r2SCAN meta-GGA run on Cd3SeS2 in Cc finished: calculated band-gap energy = 1.34 eV
r2SCAN meta-GGA run on HfPdAu2 in Pmmn finished: E_f = -0.65 eV per atom
r2SCAN meta-GGA run on Na3HgF7(021) slab in Cm (remark: may be polar) finished: specific surface energy = 0.32 J/m^2
r2SCAN meta-GGA run on Zn2SiTe4 in I-42m finished: shear modulus G = 20 GPa, tensile modulus = 50 GPa
r2SCAN meta-GGA run on K2SrP4O12(112) slab in I-4 finished: specific surface energy = 0.40 J/m^2
r2SCAN meta-GGA run on Pd5AlP in P4/mmm finished: electrical resistivity due to phonon scattering at 300 K in the direction of highest conductivity (r²SCAN plus any spin-orbit coupling correction) = 11.12 micro-ohm cm
r2SCAN meta-GGA run on Bi12GeO20 in I23 finished: static dielectric constant = 37.5; vs experimental value: static permittivity 38 (298 K, clamped)
strained cells' levels (r2SCAN, without spin-orbit coupling) run on Mg5Se4S in Immm finished: electron DP constant = 1.6 eV
Boltzmann equation in r2SCAN run on Sr3CaO4 in Imm2 finished: Wigner coherence term as a fraction of the total lattice thermal conductivity at 300 K (r2SCAN, Boltzmann transport) = 2.00 %, lattice thermal conductivity anisotropy ratio κ_max/κ_min at 300 K (BTE, r2SCAN) = 1.85, minimum principal component of κph(300 K) from the BTE at the r²SCAN level = 9.95 W/m-K, mean fractional phonon linewidth ⟨Γ/ω⟩ at T = 300 K from r²SCAN = 2.3 %, isotropic average of the lattice thermal conductivity tensor at 300 K (Boltzmann transport, r2SCAN meta-GGA) = 12.97 W/m-K
r2SCAN, from the optical spectrum run on Hf4SiN3 in P63/mmc finished: Drude plasma energy ħω_p = 4.78 eV
HSE06, with r2SCAN's spin-orbit correction run on CdIn2GeN4 in I-42m, wavelength: 850, thickness: 1200, diameter: 5, bias: 3.4, gap: HSE06, bands: hse06, hole mobility: 7 (remark: with an input set by hand) finished: calculated photodiode band gap = 1.16 eV
r2SCAN meta-GGA run on HfZrC2(110) slab in P4/mmm finished: specific surface energy = 1.78 J/m^2
r2SCAN meta-GGA run on Li2Sr2Mg15(21-31) slab in R-3m finished: specific surface energy = 0.74 J/m^2
r2SCANh run on Ba3Hf2O7 in I4/mmm finished: net magnetization = 0.00 Bohr magnetons per atom
DFT (PBEsol) run on Ca3Zn in Cmcm finished: density = 2.35 g/cc, ΔE vs. competing phases = 11 meV atom⁻¹, total density of states (TDOS) at EF = 1.14 per eV per atom; vs experimental value: density 2.2 g/cm³ (Re3B type, X-ray density, X-ray diffraction)
r2SCAN with the coupling to phonons run on Sc4S3 in Cmmm finished: γ (r2SCAN, with SOC correction if any) = 11.30 mJ/(mol K²)